formula & space group & case & method & result \\
\hline
TiVNb$_{2}$S$_{8}$ & No. 164 & - & rVV10 & lowest optical-branch frequency at the BZ center (negative for an imaginary mode) -49.36 cm^-1 \\
GdGa$_{2}$ & No. 191 & +1% uniaxial strain along [1-100] & r2SCAN & average DOS within approximately ±0.2 eV of the Fermi level 0.358 states/eV per atom; average electron speed at the Fermi level 6.448 10⁵ m/s; spin polarization around the Fermi energy -7.16 %; maximum site-projected spin moment 6.874 μB; strain energy 1.072 meV/atom; uniaxial normal stress (compression negative) 1.721 GPa \\